Calculated properties

## platinum(II) sulfide (space group P6_3mc)
hybrid DFT (HSE06) results
remark: doubtful: it includes the strain energy of another functional's geometry
E − E(P42/mmc): 669.9 meV/atom